Crystal  Symmetry  System  Functional  DOS within ~0.4 eV of EF [states/eV per atom]  E_strain [meV atom⁻¹]  Longitudinal stress in uniaxial tension (+) or compression (−) [GPa]
Ir7Nb5  Pmm2  +2.4% uniaxial strain along [010]  r2SCAN  0.781  9.307  8.094